Calculated properties

Calculations on P_Zr in glassy Zr₃₃.₃₃O₆₆.₆₇ (at.%) (averaged over sites) with HSE06 (remark: this method failed its lab check; a learned potential made the glass) yield an effective correlation energy U (charge 0) of -1.72 eV.